compound & space group & case & theory & cleavage energy [J m⁻²] \\
\hline
orthorhombic ordered GaSe₀.₅S₀.₅ & Pmn2₁, no. 31 & 2D form, 2 monolayers & r²SCAN+D3(BJ) & 0.27 \\